r2SCAN+rVV10 run on pristine Pt(111) surface, reaction F* + BF2* → BF3 (ligand's removal by a reducing agent's fragment; following BF3 → BF2* + F*; the grafted B is bonded to one Pt of the surface), 1.07 nm² cell (remark: its electronic state is in doubt; the saddle may be that of another motion) finished: d(B–F) at the TS (bond formed) = 4.14 Å, R(B-Pt) in the transition-state geometry, bond broken = 2.00 Å, R(F-Pt) in the transition-state geometry, bond broken = 2.06 Å, lower bound on the size of the imaginary frequency along the reaction coordinate at the TS = 72 cm⁻¹